{"compound": "TS2 of the aqueous Si(OH)₃-NHSiF₃ + H2O reaction assisted by H₃PO₄ (Si–N cleavage, cluster model of SiN_x)", "system": "3 further explicit waters, etchant at 1 mol/L, associative path; at this point: H transfer", "method": "B3LYP-D4/C-PCM", "Si-N distance (bond to the leaving group) [Å]": 2.047, "magnitude of the imaginary frequency [cm-1]": 704}
{"compound": "Ga-Zn-O in the amorphous phase (Ga:Zn at. ratio 1:2)", "system": "Ga atom (bonded to 4 O; 3.30 Å from the defect) at interstitial H (charge -1; as H on metal; nearest metals Zn at 1.7 Å, Zn at 1.8 Å, Zn at 1.9 Å, Zn at 2.6 Å and Zn at 3.3 Å)", "method": "LAK on r2SCAN geometries", "remark": "such values missed their lab check; a learned potential made the glass; usually not the lowest form at this charge", "quadrupole coupling C_Q of ⁷¹Ga [MHz]": -16.9}
{"compound": "decomposition of adsorbed HfCp(N(CH₃)₂)2 to adsorbed HfCp(N(CH₃)₂) and adsorbed N(CH₃)₂ on the Hf/N-terminated (100) surface of HfN", "method": "RPBE//rev-vdW-DF2", "remark": "this method puts whole depositions too far uphill", "reaction energy (each species adsorbed separately) [eV]": -0.35}
{"compound": "SiH₂I₂* → SiH₂I* + I* on Br-precovered, Si-terminated tetragonal WSi₂(112) (6.4 Br/nm²)", "system": "surface cell area 1.24 nm²", "method": "RPBE//rev-vdW-DF2", "remark": "the surface itself rearranges; the layer has a lower arrangement that the search missed; the layer rearranges into a higher form than its reference, and a lower one may exist; the reactant is unbound in this method, so this means little", "activation barrier from the adsorbed reactant [eV]": 2.93}
{"compound": "ZnMgO₂", "space_group": "Pmc2₁", "system": "Ge on the Mg site (Ge_Mg), ordered alloy", "method": "HSE06", "remark": "this charge state isn't settled", "distance from the Ge atom to its nearest neighbour, O (charge +2) [Å]": 1.77, "displacement of the Ge atom from the lattice site (charge +2) [Å]": 0.03, "distance from the Ge atom to its nearest neighbour, O (charge 0) [Å]": 1.92, "displacement of the Ge atom from the lattice site (charge 0) [Å]": 0.08}
{"compound": "zinc selenide (ZnSe)", "space_group": "F4̄3m", "system": "interstitial copper at the 30° Shockley partial with an zinc core, Burgers vector 1/6⟨112⟩, line along ⟨110⟩, glide plane (111), core structure: glide set, unreconstructed, one defect per 16.0 Å of line", "method": "r2SCAN", "remark": "not checked against measurements; includes the potential of a charged line, which depends on the cell", "transition level above the bulk valence band (+1/-1, at the core) [eV]": 1.09}
{"compound": "interstitial O in the subsurface of Si/Ti-terminated Ti₅Si₃(0001)", "system": "O coverage 4.2 atoms/nm² (2 per cell), most weakly bound atom at its most stable subsurface site within 2.15 Å of the surface, the rest staying adsorbed", "method": "r2SCAN+rVV10 on rescaled rev-vdW-DF2 geometries", "remark": "the same calculation in rev-vdW-DF2 missed its lab check on pure metals; the slab may have a lower magnetic state", "energy relative to O on the surface [eV]": -1.53}
{"compound": "wurtzite gallium nitride", "system": "pair made of Ge on the Ga site and Al on the Ga site (Ge_Ga–Al_Ga), defect charge of +1", "method": "r2SCAN", "remark": "such values missed their lab check", "initial-state N 1s binding-energy shift from the perfect crystal (one atom 1.1 Å from the defect's centre) [eV]": 0.81, "initial-state N 1s binding-energy shift from the perfect crystal (one atom 2.1 Å from the defect's centre) [eV]": 0.20, "initial-state N 1s binding-energy shift from the perfect crystal (mean over 2 atoms 2.5 Å from the defect's centre) [eV]": 0.93, "initial-state N 1s binding-energy shift from the perfect crystal (mean over 2 atoms 3.0 Å from the defect's centre) [eV]": 0.14, "initial-state N 1s binding-energy shift from the perfect crystal (one atom 3.3 Å from the defect's centre) [eV]": 0.93}
{"compound": "clean Si(001)-2×1", "system": "reaction H2S(g) → SH* + H* (dissociative adsorption) at facing atoms of two dimer rows (bare Si and bare Si), 2.36 nm² cell", "method": "transition-state theory on HSE06-D3(BJ)//r2SCAN+rVV10", "remark": "r2SCAN+rVV10 missed its lab check on barriers; a state with two lone dangling bonds may have a lower, spin-polarized form", "log10 of the rate constant of crossing the barrier in s⁻¹ (from the adsorbed state, 400 °C)": 11.0, "log10 of the rate constant of crossing the barrier in s⁻¹ (from the adsorbed state, 600 °C)": 11.3, "log10 of the rate constant of crossing the barrier in s⁻¹ (from the adsorbed state, 800 °C)": 11.6, "log10 of the rate constant of crossing the barrier in s⁻¹ (from the adsorbed state, 1000 °C)": 11.8}
{"compound": "In-Ga-O in the amorphous phase (In:Ga at. ratio 1:5)", "system": "O atom (bonded to 3 Ga; 3.06 Å from the defect) (the higher in coupling of 2 such) at an O vacancy (charge 0; the missing O was bonded to 1 In and 2 Ga; nearest metals In at 1.8 Å, Ga at 1.8 Å, Ga at 3.0 Å, Ga at 3.1 Å and Ga at 3.5 Å)", "method": "LAK on r2SCAN geometries", "remark": "such values missed their lab check; a learned potential made the glass", "quadrupole coupling C_Q of ¹⁷O [MHz]": 4.80}
{"compound": "amorphous 4:2:3 indium-gallium-zinc oxide", "system": "O atom (bonded to 1 In, 1 Ga and 1 Zn; 3.29 Å from the defect) at an O vacancy (charge 0; the missing O was bonded to 2 In and 1 Zn; nearest metals In at 1.8 Å, Zn at 2.0 Å, In at 2.1 Å, In at 3.5 Å and Ga at 3.5 Å)", "method": "LAK on r2SCAN geometries", "remark": "such values missed their lab check; a learned potential made the glass; the sign means little, as η is near 1", "quadrupole coupling C_Q of ¹⁷O [MHz]": 4.00}
{"compound": "HfO2/SiO2 on Si(001)", "system": "O atom (bonded to 3 Hf at 2.04 to 2.10 Å; 2.5 Å from the defect's centre; 3.3 Å into the amorphous HfO2 from the SiO2/HfO2 interface nearest the channel's upper face) at an O vacancy (charge 0; 1.1 Å into the amorphous HfO2 from the SiO2/HfO2 interface nearest the channel's upper face) in a stack", "method": "HSE06 ΔSCF", "remark": "atoms' shifts narrowly missed their lab check; one small model of the interface", "core-level O 1s binding-energy shift (relative to the same atom without the defect) [eV]": 0.01}